Simulation summary

## Ge3 P4 Ru1 Sn1 (P1, no. 1)
PET-MAD-S 1.6 (machine-learned potential) results
enthalpy of formation: -0.23 eV/atom

## Ga4Al2N5Sb (P3m1)
DFT-HSE06 results
enthalpy of formation: -0.51 eV/atom

## Hf2 Se8 Sn1 Zr1 (C2/m, no. 12)
DFT-r2SCAN results
remark: doubtful: it includes the strain energy of another functional's geometry
enthalpy of formation: -1.24 eV/atom

## Ba1 I1 Lu1 O6 (P312, no. 149)
DFT (LDA) results
remark: doubtful: it includes the strain energy of another functional's geometry
enthalpy of formation: -2.34 eV/atom

## In3 Sn1 Sr2 (Cm, no. 8)
BEEF-vdW results
enthalpy of formation: -0.44 eV/atom

## Ca1 La1 O6 Zr2 (R32, no. 155)
DFT-HSE06 results
enthalpy of formation: -3.30 eV/atom

## OsGaAl (I4mm)
WC results
remark: doubtful: it includes the strain energy of another functional's geometry
enthalpy of formation: -0.35 eV/atom

## As1 Ga2 In2 Sb3 (Pmm2, no. 25)
PET-OMat-S (machine-learned potential) results
enthalpy of formation: -0.14 eV/atom

## Si6 Ta2 W1 (C222, no. 21)
PET-OMat-S (machine-learned potential) results
enthalpy of formation: -0.40 eV/atom

## Mg1 Te6 Zn5 (Pmm2, no. 25)
PET-OMAD-S+D3(BJ) (machine-learned potential) results
enthalpy of formation: -0.38 eV/atom

## cinnabar (HgS) (P3221)
rev-vdW-DF2 results
enthalpy of formation: -0.23 eV/atom
lab value: formation enthalpy -58.2 kJ/mol (298 K, red form)

## Ca2 Sr1 Zn1 (P4/mmm, no. 123)
DFT-r2SCAN results
enthalpy of formation: -0.09 eV/atom

## Br2 Cs2 I4 Th1 (C2/m, no. 12)
PET-OMat-S (machine-learned potential) results
enthalpy of formation: -1.72 eV/atom

## Cd3 Se1 Te3 Zn1 (Pmm2, no. 25)
OFR2 results
enthalpy of formation: -0.52 eV/atom

## Mg1 S6 Ta2 (C2/m, no. 12)
DFT (LDA) results
remark: doubtful: it includes the strain energy of another functional's geometry
enthalpy of formation: -0.93 eV/atom

## TaNb2W3C3 (P3m1)
PET-OMat-S (machine-learned potential) results
enthalpy of formation: -0.31 eV/atom